## *CH₂CHCHCH₂ → *CH₂CHCHCH + *H on the Hf/N-terminated HfN(100) facet
optB88-vdW//rev-vdW-DF2 results
remark: the same calculation in rev-vdW-DF2 missed its lab check
activation energy (Ea) relative to the adsorbed reactant state: 1.73 eV
energy of the activated complex relative to the reactant in the gas phase: -0.84 eV

## reaction Si2Cl6* → 2 SiCl3* on Si-terminated IrSi(011) (axes b < a < c) precovered with 2.5 CH2CHCH2 per nm², lateral cell area: 1.57 nm²
rev-vdW-DF2 results
remark: this method missed its lab check on clean surfaces' barriers; the barrier may be too high, as the path starts above the reactants' lowest state; the barrier may be too low, as DFT didn't follow the whole path
activation energy (Ea) relative to the adsorbed reactant state: 2.32 eV
energy of the activated complex relative to the reactant in the gas phase: 1.80 eV